Computed values

Within G0W0@ωB97X-D3(BJ)//ωB97X-D3(BJ), gaseous Fe(CO)3(NCMe) (name: (acetonitrile)tricarbonyliron) (remark: not checked against measurements) is found to have an ionisation energy of occupied level 7, counted from the highest, degenerate levels grouped of 13.7 eV, an ionisation energy of occupied level 8, counted from the highest, degenerate levels grouped of 13.8 eV, an ionisation energy of occupied level 9, counted from the highest, degenerate levels grouped of 14.7 eV, an ionisation energy of occupied level 10, counted from the highest, degenerate levels grouped of 15.0 eV, an ionisation energy of occupied level 11, counted from the highest, degenerate levels grouped of 16.2 eV and an ionisation energy of occupied level 12, counted from the highest, degenerate levels grouped of 17.1 eV.
Within rev-vdW-DF2//r2SCAN+rVV10, a neutral Sb atom on N's site in clean (10-10)-oriented GaN surface (1.32 nm² surface cell) (remark: r2SCAN+rVV10 missed its lab check) is found to have a ΔE_seg from layer 6 to the surface layer, negative when the atom prefers the surface layer of -5.41 eV and an E_seg, 6th → 4th layer (negative if favorable) of -0.23 eV.
Within r2SCAN meta-GGA, one impact of a neutral 25 eV Xe atom on fluorinated monoclinic HfO2(-111) surface with 18.3 F atoms per nm² (polar angle 0°, aim 0.1 Å from highest Hf, trajectory clearing F at 1.8 Å above the top by 0.54 Å and Hf at the top by 0.10 Å, T_slab = 0 K, at F_max on the projectile) (remark: not checked against measurements; one trajectory, not a mean) is found to have a potential energy relative to the slab at rest and the projectile at infinity of 13.12 eV.
The Te-Ga pair (Te_Si–Ga_Si) in Si-I (0 charge state, S = 1/2, near-C3v symmetry) was studied in r2SCAN on HSE06 geometries (remark: the cell is far too small for this state; sensitive to the k-mesh), where its total gallium spin population equals 0.01 electrons, its total silicon spin population equals 0.96 electrons and its total tellurium spin population equals 0.02 electrons.
the saddle point of the gas-phase TaI5 + (CH3)2NNH2 → Ta(CH3N(CH3)NH)I4 + HI protolysis step (spin multiplicity 1, reaction step 2/2) was studied in ωB97X-D3(BJ), where its hydrogen–iodine distance for the bond that the reaction forms equals 1.76 Å and its bond order (Mayer) of the H–I bond formed on going from reactants to products equals 0.80.
the second transition state in the aqueous oxidation of the Si-H bond of SiH(SiH3)2-H (a cluster model of silicon) by H2O2 (1 further explicit water, etchant at 1 mol/L, multistep oxidation; at this point: H-O forms, Si-H breaks and O-O breaks) was studied in ωB97M-V/SMD//B3LYP-D4, where its Si-H Wiberg bond order (bond to the leaving group) equals 0.74, its intrinsic atomic orbital (IAO) charge on the Si center equals 0.48 e and its leaving H atom charge (IAO) equals -0.14 e.
Within RPBE, Zr at the Ir(111)/β-Si3N4(0001) coincidence interface (areal solute density 1/1.60 nm⁻², commensurate 25:3 surface cells, θ = 30°, ε(Si3N4) = 3.2%, 3.2%) (remark: the same calculation in r2SCAN missed its lab check; an idealized interface, with no sites tried inside the Si3N4; the fracture surfaces are metastable) is found to have a Rice-Wang ΔW_sep per solute, solute retained on the cleaved Ir surface (< 0 embrittling) of 0.91 eV.
Within RPBE//rev-vdW-DF2, NiCl2* dissociation to NiCl* and Cl* on the Ni/Si-terminated NiSi(111) surface at a preadsorbed Ni coverage of 7.8 nm⁻² (surface cell area 1.16 nm²) (remark: this method puts whole depositions too far uphill; it may split as it lands) is found to have a ΔEr (each adsorbed species calculated separately) of -0.31 eV.
Within r2SCAN meta-GGA, an O atom (neighbours In at 2.04 Å (which has 4 O), In at 2.11 Å (5 O), In at 2.30 Å (5 O), In at 2.35 Å (6 O); 2.62 Å from the defect) at an O vacancy holding one H (charge +1; as H on metal; the missing O was bonded to 3 In and 1 Zn; nearest metals In at 1.9 Å, In at 2.3 Å, In at 2.3 Å, Zn at 2.7 Å and In at 3.3 Å) in amorphous In-Zn-O with In:Zn = 2:1 (remark: such values missed their lab check; a learned potential made the glass) is found to have a ¹⁷O quadrupole coupling constant (C_Q) of -1.80 MHz and an electric-field-gradient (EFG) asymmetry η of 0.71.
a regular As-As bond with added H and OH near the interface of Al2O3 on As-terminated In0.5Ga0.5As(001) (top interface Al2O3/In0.5Ga0.5As(001) with As termination, no. 1, 1.2 Å on the In0.5Ga0.5As side) was studied in HSE06 hybrid DFT (remark: one site in one model; a metastable level; a lower structure may be missing; this method missed its lab check), where its defect transition level (-1/-2) above EV of In0.5Ga0.5As equals 0.31 eV.
chlorine interstitial (Cl_i) in a-In-Ga-Zn-O with In:Ga:Zn = 1:1:2 (site average) was studied in DD-PBE0 + transition-state theory with r2SCAN prefactors (remark: a learned potential made the glass; not checked against measurements; a lower hop is often missed; one hop doesn't show how mobile it is), where its log10 Γ for the lowest-barrier hop of Cl to another site, Γ in s⁻¹, q = -1, 100 °C equals -7.8, its log10 Γ for the lowest-barrier hop of Cl to another site, Γ in s⁻¹, q = -1, 250 °C equals -1.9 and its log10 Γ for the lowest-barrier hop of Cl to another site, Γ in s⁻¹, q = -1, 400 °C equals 1.4.
Within optB88-vdW//rev-vdW-DF2, the dissociation of adsorbed HI into adsorbed H and I on Ir(111) with 7.8 preadsorbed CO per nm² (surface cell area 1.03 nm²) (remark: the same calculation in rev-vdW-DF2 missed its lab check on clean surfaces' barriers; the layer rearranges into a higher form than its reference, and a lower one may exist; the saddle is mainly another motion than the bond's breaking) is found to have a reverse activation barrier from the separately adsorbed products of 1.66 eV.
An O atom (in H3O2Si; bonded to O and Si) of the adsorbed product of the step O-SiH3* + H2O2 → O-SiH2(OOH)* + H2 (earlier: SiH3(NiPr2) binds at O-H and loses NiPr2 as HNiPr2) on silanol-terminated SiO2 (α-cristobalite, (101) face) with 4.9 single ≡Si–OH sites per nm² (0.61 nm⁻² coverage) was studied in PBEsol ΔSCF on r2SCAN+rVV10 geometries (remark: not checked against measurements; the product may have lower forms; less sure, as electrons probably drifted into a level that the hole pulls down), where its shift in oxygen 1s binding energy from that of oxygen bonded to hydrogen and oxygen in H2O2 vapor equals -1.76 eV.
Within HSE06 hybrid DFT, a near-interface V_O–H defect in the a-SiO2/β-Ga2O3(-201) stack (1.0 Å into β-Ga2O3 from interface 1) (remark: one site in one model; the passivant doesn't stay bonded at the defect; an unsure charge correction; its depth differs with its charge; this method missed its lab check) is found to have an E(+3/+1) − EV(β-Ga2O3) of 2.86 eV.
The C-Al pair (C_i–Al_Si) in 4H-SiC (global-minimum configuration found for each charge state) was studied in HSE06 hybrid DFT (remark: not checked against measurements), where its lowest eigenvalue of the elastic dipole tensor in charge state -1, with the Fermi level at the VBM (positive for lattice expansion) equals 12.8 eV, its elastic dipole tensor, middle principal component, q = -1, EF at VBM, positive if the defect expands the lattice equals 19.7 eV and its maximum principal elastic dipole, charge -1, EF − E_VBM = 0 (positive for expansion) equals 29.4 eV.
An In atom (with a share of the trapped electrons; neighbours O at 2.15, 2.16, 2.21, 2.34 and 2.35 Å; nearest metal In at 2.86 Å; 2.86 Å from the defect) at interstitial H (charge -1; as a hydroxyl; nearest metals Zn at 2.2 Å, Zn at 2.2 Å, Zn at 2.6 Å, In at 2.7 Å and In at 2.9 Å) in amorphous In-Zn-O with In:Zn = 1:2 was studied in HSE06 on r2SCAN geometries (remark: such values missed their lab check, which had only other elements; a learned potential made the glass; it may ionize in a larger cell; metals trap two of the electrons, and in HSE06 such forms are almost never as stable as charge +1), where its ¹¹⁵In nuclear quadrupole coupling constant (C_Q) equals 123 MHz and its electric-field-gradient (EFG) asymmetry η equals 0.48.
Within r2SCAN meta-GGA, a Zn atom (bonded to 4 O; 3.70 Å from the defect) at an O vacancy (charge 0; the missing O was bonded to 1 In and 3 Zn; nearest metals Zn at 1.8 Å, Zn at 1.9 Å, In at 2.2 Å, Zn at 2.8 Å and Zn at 3.4 Å) in amorphous In-Zn-O with In:Zn = 1:3 (remark: such values missed their lab check; a learned potential made the glass) is found to have a ⁶⁷Zn quadrupolar coupling constant C_Q of 22.4 MHz and an electric-field-gradient (EFG) asymmetry η of 0.41.
a capacitor at V = 0 (film: wurtzite Al0.67Sc0.33N (0001), both electrodes: TiN (111) with Ti termination) (8 cation planes thick, ordered alloy with zigzag chains of the rarer cation, rock-salt TiN strained to fit the film, abrupt single-domain model, with 1/3 N removed and 1/3 O added for each outermost cation at its top interface, polarized toward the top interface, at the interface that the polarization points away from) was studied in r2SCAN+rVV10 (remark: not checked against measurements; the electrode is strained by up to 5.6%), where its areal density of N(film)–Ti(electrode) contacts equals 25.3 per nm², its min. contact length (film N to electrode Ti) equals 2.24 Å, its mean separation of film N and electrode Ti atoms in contact across the interface equals 2.31 Å, its areal density of Al(film)–Ti(electrode) contacts equals 14.5 per nm², its min. contact length (film Al to electrode Ti) equals 2.63 Å and its mean separation of film Al and electrode Ti atoms in contact across the interface equals 2.86 Å.
Within RPBE on r2SCAN geometries, K migration by the vacancy mechanism in PtAl2 (Fm-3m) (on Al's site, paired with a vacancy of Al, rich limits set by the pure elements or spontaneous vacancies, ignoring other compounds) (remark: the same calculation in r2SCAN missed its lab check; diffusion in real samples may be far faster) is found to have a Q with thermal equilibrium vacancies (Pt-rich limit) of 0.81 eV and a Q with thermal equilibrium vacancies (Al-rich limit) of 2.13 eV.
An O atom (neighbours Ga at 1.88 Å (which has 5 O), Ga at 1.89 Å (3 O), Zn at 2.01 Å (4 O); 2.89 Å from the defect) at an O vacancy (charge +1; the missing O was bonded to 3 Ga; nearest metals Ga at 1.9 Å, Ga at 2.1 Å, Ga at 2.9 Å, Ga at 3.0 Å and Zn at 3.5 Å) in amorphous Ga-Zn-O with Ga:Zn = 5:1 was studied in HSE06 on r2SCAN geometries (remark: not checked against measurements; a learned potential made the glass; this form is never the stable one in HSE06), where its ¹⁷O isotropic hyperfine coupling constant equals -46.5 MHz, its ¹⁷O hyperfine principal value (smallest in magnitude) equals -35.5 MHz, its principal value of A(¹⁷O) with the second-largest magnitude equals -35.8 MHz and its principal value of A(¹⁷O) with the largest magnitude equals -68.2 MHz.
Within PBEsol on HSE06 geometries, a Co atom occupying a Ti lattice site in rutile TiO2 (#136) (charge 0, spin 1/2, about C1 symmetry, nucleus: O with 1 Co at 1.85 Å and 2 Ti at 1.96 to 2.06 Å, 1.85 Å from the atom with the most spin) (remark: a lower, rearranged state exists) is found to have a ¹⁷O isotropic hyperfine coupling constant of -2.09 MHz, an anisotropic part b of the ¹⁷O hyperfine interaction (A∥ = a_iso + 2b) of -14.5 MHz, a ¹⁷O quadrupolar coupling constant CQ of -5.05 MHz and a net spin within the atom's Voronoi cell of 0.080 electrons.
A surface Ti atom (bonded to 8 Si, and to N of the adsorbate; 0.1 Å above the adsorbate-free surface's top heavy atom) beside reacted ZrCp(NMe2)3 (split into C9H17N2Zr (on Si and Ti) and C2H6N (on Ti)) on pristine C54 TiSi2(001) (0.64 nm⁻² coverage) was studied in r2SCAN ΔSCF on r2SCAN+rVV10 geometries (remark: its lab check passed, but had no case like this; the thin slab distorts; the surface is metastable, as it has a lower form; other products may be lower), where its ΔBE(Ti 2p3/2) vs. the substrate peak equals 0.78 eV, its initial-state contribution to the Ti 2p3/2 core-level shift relative to the substrate peak equals 1.10 eV and its screening component of the substrate-referenced titanium 2p3/2 binding-energy shift equals -0.32 eV.
the reaction Al(N(CH3)2)2Cl* → Al(N(CH3)2)Cl* + N(CH3)2* on Al/Ru-terminated RuAl(110) was studied in rev-vdW-DF2 (remark: this method missed its lab check), where its activation barrier relative to the adsorbed reactant equals 0.62 eV and its energy of the activated complex relative to the reactant in the gas phase equals -2.35 eV.
A Ga atom (bonded to 4 O; 2.86 Å from the defect) at interstitial H (charge -1; as a hydroxyl; nearest metals In at 2.5 Å, In at 2.7 Å, In at 2.8 Å, Ga at 2.8 Å and Ga at 2.9 Å) in amorphous In-Ga-Zn oxide (In:Ga:Zn = 10:1:1) was studied in r2SCAN meta-GGA (remark: not checked against measurements; a learned potential made the glass; it may ionize in a larger cell; metals trap two of the electrons, and in HSE06 such forms are almost never as stable as charge +1; without the cell's charged background, about 0.2 eV higher per unit of positive charge; with the core hole its sign may differ), where its Ga 1s binding energy shift without final-state effects, relative to the Ga average in the defect-free film equals -0.23 eV and its Ga 1s binding energy shift without final-state effects, relative to the same atom in the absence of the defect equals 0.08 eV.
the breaking of the silicon-silicon bond in SiF3-SiH2SiH3 (a molecular model of silicon) by the F⁻ ion in water (3 extra explicit H2O, [etchant] = 1 M, associative pathway) was studied in ωB97M-V/SMD//B3LYP-D4 (remark: this method missed its lab check), where its Δ‡G at 25 °C (greatest increase from the reactants or any preceding local minimum) equals 68.6 kJ mol⁻¹, its log10 of the Eyring rate constant per bond (s⁻¹) at 25 °C and 1 M etchant equals 0.8 and its per-bond log_10(k_TST/L mol⁻¹ s⁻¹) at 25 °C in the dilute limit equals 5.7.
Within r2SCAN with HSE06 band edges, a W atom occupying an Al lattice site in ordered In0.5Al0.5P (#115) (at the chemical-potential limit giving the lowest formation energy, Δμ(W) = -0.09 eV, Δμ(Al) = -0.74 eV (elemental references)) (remark: not checked against measurements) is found to have a defect formation energy ΔHD,q (q = +2, EF = EV) of 1.38 eV, a defect formation energy ΔHD,q (q = +1, EF = EV) of 1.58 eV, a defect formation energy ΔHD,q (q = 0, EF = EV) of 2.91 eV, a defect formation energy ΔHD,q (q = -1, EF = EV) of 4.72 eV, a defect formation energy ΔHD,q (q = -2, EF = EV) of 7.44 eV and an E_form (EF at midgap) of 2.72 eV.
gaseous InMe2(StBu) (name: (tert-butanethiolato)dimethylindium) was studied in binary-encounter-Bethe (BEB) theory on G0W0 levels//ωB97X-D3(BJ) (remark: not checked against measurements), where its electron-impact TICS at 10 eV equals 0.576 Å², its electron-impact TICS at 12 eV equals 1.85 Å², its electron-impact TICS at 15 eV equals 4.91 Å², its electron-impact TICS at 20 eV equals 11.2 Å², its electron-impact TICS at 30 eV equals 19.7 Å² and its electron-impact TICS at 50 eV equals 26.3 Å².
An ordered monolayer of the phosphonic acid C11H25O4P (R-PO(OH)2 → RPO3H* + ½ H2, R = 11-hydroxyundecyl) on unmodified rhodium (111) (surface density 4.6 molecules per nm², 2 in each cell) was studied in rev-vdW-DF2 (remark: this kind of calculation missed its lab check), where its ML thickness (top atom of uncoated substrate to top atom of film, leaving out H) equals 15.5 Å.
Within r2SCAN meta-GGA, one additional Co atom in normal-density a-SiO2 (bond-switching model) (charge -1 e, most stable site in each amorphous cell, cell-averaged) (remark: the glass is a bond-switching model) is found to have a Co Bader charge of 0.32 e and a N↑ − N↓ of 2 Bohr magnetons.
surface decomposition of CH3CH2CH2CH3* to CH3CH2CH2CH2* + H* on the Al termination of Ni2Al3(10-11) was studied in r2SCAN+rVV10//rev-vdW-DF2 (remark: the same calculation in rev-vdW-DF2 missed its lab check), where its activation barrier relative to the adsorbed reactant equals 1.21 eV and its energy of the activated complex relative to the reactant in the gas phase equals 0.82 eV.
Within PBEsol on r2SCAN geometries, a Pd atom occupying a Ru lattice site in Ru2Al3 (#139) (remark: not checked against measurements) is found to have a solution energy of Pd relative to bulk Pd and bulk Ru of -0.50 eV.
Within r2SCAN meta-GGA, a regular Ga-O bond near the interface of SiO2 on the polar faces of GaN (0.0 Å into the GaN from interface 1, the Ga face, (0001), of GaN against SiO2, total charge 0, reaction: among the atoms of Ga-O + HF, a step that breaks Ga-O, Ga-F and O-H and forms Ga-F, Ga-O and O-H) (remark: one path at one site in one model; a more direct path may be much lower; may include a change elsewhere in the stack; only H's modes are counted, with one too many at the saddle; not checked against measurements) is found to have a ZPE correction to the forward barrier (H) of -0.019 eV, a ZPE(TS) − ZPE(initial state), D isotope of -0.014 eV, a ΔZPE‡_rev (H) of -0.019 eV, a ZPE correction to the reverse activation energy (D) of -0.014 eV, a zero-point energy of the products minus that of the reactants, with hydrogen of 0.000 eV and a ZPE(final state) − ZPE(initial state), D isotope of 0.000 eV.